Calculated properties

- β-Si3N4(0001) with 6.0 NH2 and 6.0 NH per nm², etch step (*N)2SnF2 + HF(g) + H2O(g) → (*N)SnF3···*NH + H2O(g) (HF adding across the Sn-N back bond, with H2O as the proton's relay; once the site has reacted with 1 HF; Sn in place of the reacting Si atom; the site also has a dative bond to *NH2), 1.50 nm² cell: HSE06-D3(BJ)//r²SCAN+rVV10 (remark: r2SCAN+rVV10 missed its lab check on barriers) transition-state energy (relative to the separated reactants) -0.55 eV, reverse barrier (from the adsorbed products) 0.77 eV, overall barrier (largest rise from any state to a later one, desorption included) 0.78 eV
- amorphous La2Si2O7, reaction Si-O + H2 → Si-H + H-O of one molecule with one Si-O bond, at one 1.63 Å bond picked as typical, with the attacked Si bonded to 4 O, and the leaving O to 1 Si and 2 La at angles of 103° and 134° to the bond: PBE0-D3(BJ) on r²SCAN+rVV10 geometries (remark: barely checked against measurements; a learned potential made the glass; other bonds change too; probably about 0.2 eV too low, to judge by coupled cluster on molecules; the search is unsure in glasses with a metal; the highest of 2 saddles) transition-state energy (relative to the free gas and the empty glass) 2.40 eV